[rev-vdW-DF2] ZrTiSeTe3 [Pm]: calculated band gap = 0.00 eV
[AM05] Ir4CoPtNi2 [P-4m2], 1/1 superlattice: density of states within about 0.4 eV of the Fermi level = 1.272 states/eV per atom